Calculated properties

formula & case & method & distance between the closest pair of vanadium and carbon atoms [angstrom] \\
\hline
gaseous VMe2⁺ & quintet, rearranged, cation of: dimethylvanadium & ωB97X-D3(BJ) & 2.431 \\